Formula	System	Functional	Remark	Energy of reaction with all species adsorbed separately [eV]
CH$_{3}$NC(CH$_{2}$)O* + O* → CH$_{3}$NC(CH)O* + OH* on Ru(10-11)	-	RPBE//rev-vdW-DF2	not checked against measurements	0.34
elementary step acac* + O* → CH$_{3}$C(O)CHC(CH$_{2}$)O* + OH* on the (111) surface of molybdenum	acac: acetylacetonate	rev-vdW-DF2	not checked against measurements	0.25